DFT results

## willemite-II Si3N4
r2SCAN results
remark: doubtful: it includes the strain energy of another functional's geometry
energy per atom referenced to the P31c structure: 96.18 meV atom⁻¹

## cubic Sn3N4 (I-43d)
r2SCAN+D3(BJ) results
remark: doubtful: it includes the strain energy of another functional's geometry
energy per atom referenced to the P31c structure: -2.23 meV atom⁻¹

## Ge3N4 (I-43d)
PBE results
energy per atom referenced to the P31c structure: 64.17 meV atom⁻¹